Crystal	Space group	Case	Theory	Shear modulus (Hill average) [GPa]	Young's modulus (Hill average) [GPa]	Elastic constant C11 [GPa]	Elastic constant C12 [GPa]	Elastic constant C13 [GPa]	Elastic constant C33 [GPa]
thallium rubidium lithium telluride (TlRbLi2Te2)	P4mm, No. 99	in the unit cell of CsRbLi2Te2	MACE-MPA-0 (machine-learned potential)	4.78	12.29	28.54	2.40	5.53	9.91